Calculated properties

Compound & Symmetry & Case & Functional & Remark & Formation energy E_f [eV] \\
\hline
TaHf3Se8 & - & neutral Ta-on-Hf antisite (site 2 of 2) in a sheet, 36-atom cell, chemical potentials of the pure elements & hybrid DFT (HSE06) & doubtful: it includes the strain energy of another functional's geometry & 1.89 \\
Ga2Sc6O & Fm-3m & neutral Ga-on-Sc antisite, 36-atom cell, chemical potentials of the pure elements & hybrid DFT (HSE06) & doubtful: it includes the strain energy of another functional's geometry & 0.14 \\
Ni3CoFe4B4 & Amm2 & neutral B-on-Fe antisite (next to 4 B, 1 Co, 3 Fe and 7 Ni), 36-atom cell, chemical potentials of the pure elements & PET-OMat-S (machine-learned potential) & - & 1.57 \\
Cu4AuCa & F-43m & neutral Cu-site vacancy, 24-atom cell, chemical potentials of the pure elements & SevenNet-l3i5 (machine-learned potential) & - & 0.65 \\
SnGe5N8 & I-4 & neutral Ge vacancy (site 2 of 2), 28-atom cell, from the pure elements & MACE-MPA-0 (machine-learned potential) & - & 6.59 \\
AgLiCl2 & I-42d & neutral Cl-site vacancy, 32-atom cell, chemical potentials of the pure elements & hybrid DFT (HSE06) & doubtful: it includes the strain energy of another functional's geometry & 3.44 \\
Pb3Mg2S3Se2 & Cm & neutral S-site vacancy (site 1 of 3), 30-atom cell, chemical potentials of the pure elements & optB86b-vdW & doubtful: it includes the strain energy of another functional's geometry & 2.97 \\
Mg5Sc3 & I4/mmm & neutral Sc vacancy (14-fold site), 32-atom cell, Mg-rich & PET-OMAD-S (machine-learned potential) & - & 1.04 \\
Sn2Ti & Fddd & neutral Sn-site vacancy (4-fold site), 36-atom cell, Ti-rich growth conditions & MACE-MPA-0 (machine-learned potential) & - & 1.50 \\
ordered CaMg1.5Zn0.5 & R-3m & neutral Zn-on-Mg antisite, 24-atom cell, chemical potentials of the pure elements & hybrid DFT (HSE06) & doubtful: it includes the strain energy of another functional's geometry & -0.18 \\
ordered Cd0.5Zn0.5S & Pmm2 & neutral Zn-site vacancy (site 1 of 2), 24-atom cell, chemical potentials of the pure elements & MACE-MPA-0 (machine-learned potential) & - & 3.48 \\
InRh4Sr2As3 & P-4m2 & neutral Rh-site vacancy (site 1 of 3), 30-atom cell, chemical potentials of the pure elements & r2SCAN+D3(BJ) & - & 1.17 \\